We ran transition-state theory on rev-vdW-DF2//r²SCAN+rVV10 on tricarbonyl(trimethylenemethane)ruthenium adsorbed on a-HfO2 with 6.7 F/nm² (in-plane cell area 1.19 nm², pressure of the gas 10 Pa) (remark: not checked against measurements; one patch of a glass that a learned potential made; the slab has a lower form) and found that its base-10 logarithm of the equilibrium fractional coverage of the intact adsorbate at 250 °C, without reactions is -6.9.